Calculated properties

Q: What does r2SCAN give for Bi at the Σ7 symmetric tilt GB with (321) boundary plane and [$\bar{1}$11] rotation axis in fcc Cu (energetically preferred site, 0.96 nm² of boundary area per solute atom)?
A: The solute-to-nearest-Cu distance for the Bi solute is 2.65 Å, the Bader charge of the Bi solute is 0.22 e and the Voronoi volume V$_{V}$ of solute Bi is 15.4 Å³.